First-principles data

We ran r²SCAN on TlYSe2 (space group R-3m) (remark: without LO-TO splitting) and found that its highest zone-center phonon frequency is 198 cm⁻¹.
When SrBaNa2As2 (space group P-4m2) is calculated with PBEsol+D3 (remark: without LO-TO splitting), the highest zone-center phonon frequency is 176 cm⁻¹.
When PdKCsCl4 (space group Pmmm) (+3% biaxial strain in (001), no Poisson relaxation) is calculated with r²SCAN, the mean distance to the nearest neighbour is 2.652 Å, the shortest distance from Pd to its first shell of neighbours is 2.325 Å and the longest distance from Pd to its first shell of neighbours is 2.325 Å.
When PdCaF6 (space group Fm-3m) is calculated with r²SCAN (remark: doubtful), the hole mass (harmonic mean over directions) is 4.595 m_e.
When NiCaN (space group P42/mmc) is calculated with HSE, the lowest optical phonon at the zone centre (negative if imaginary) is 118.5 cm⁻¹.
When AlNiGe (space group P4/nmm) is calculated with r²SCAN, the formation energy is -0.34 eV per atom.
When SnCuAg (space group Imm2) is calculated with PET-OMat-S (machine-learned potential), the lowest optical phonon at the zone centre (negative if imaginary) is 74.35 cm⁻¹.
We ran r²SCAN on CuIrHf (space group Cmcm) ((010)-plane biaxial strain: -0.8%) (remark: without LO-TO splitting) and found that its highest zone-center phonon frequency is 240 cm⁻¹.
When Al2CoFe (space group Fm-3m) (under an applied pressure of 10 GPa) is calculated with GGA-PBEsol, the bulk modulus is 236 GPa.
When Ge4RuP4 (space group P1) ((001)-plane biaxial strain: +3%) is calculated with r²SCAN, the volume is 18.9 Å³ per atom.
When Ni5Cr (space group P-62m) is calculated with r²SCAN (remark: without LO-TO splitting), the highest zone-center phonon frequency is 291 cm⁻¹.
We ran GGA-PBEsol on PbRa2BaF8 (space group P4/mmm) and found that its static dielectric constant is 17.5.
When MgSe (space group R3m) is calculated with GGA-PBEsol (remark: without LO-TO splitting), the highest zone-center phonon frequency is 316 cm⁻¹.
We ran TM on Sr3As2P (space group P-62m) and found that its volume is 29.5 Å³ per atom.
When Au4S4I3Br (space group P1) is calculated with rVV10 (remark: doubtful: it relaxed to a cell whose proportions differ from the given one's by over 8%), the formation energy is -0.23 eV per atom.
We ran PET-MAD-S 1.6 (machine-learned potential) on Mo3Ta2HfC6 (space group P4/mmm) and found that its lowest optical phonon at the zone centre (negative if imaginary) is -78.19 cm⁻¹.
When SnPb4S3TeSe (space group Imm2) is calculated with GGA-PBEsol, the volume is 27.4 Å³ per atom.
When SnMnNa2Se4 (space group I-4) is calculated with r²SCAN, the net magnetic moment is 0.00 μB per atom.
When Al3Pt4Ti (space group I4/mmm) (in the TiRu4Al3 lattice) is calculated with r2SCAN+SOC, the calculated band gap is 0.00 eV.
When GaLuK2O4 (space group P2/m) (in the K2LuInO4 lattice) is calculated with r²SCAN, the lowest optical phonon at the zone centre (negative if imaginary) is -94.15 cm⁻¹, the mean electronic relative permittivity is 3.622 and the long-wavelength refractive index (mean over directions) is 1.903.
We ran SevenNet-0 (machine-learned potential) on SnIn (space group P4/mmm) (-2% [100] uniaxial strain) and found that its energy relative to the unstrained cell is 0.457 meV/atom and its uniaxial stress, positive in tension is -0.280 GPa.
We ran GGA-PBEsol on SnTiBa2O6 (space group Fm-3m) and found that its calculated band gap is 3.02 eV.
When GaAgPdPt (space group P4mm) is calculated with GGA-PBEsol, the elastic Debye temperature is 277.7 K.
We ran SCAN on Z-phase CrTaN (space group P4/nmm) and found that its formation energy is -0.87 eV per atom.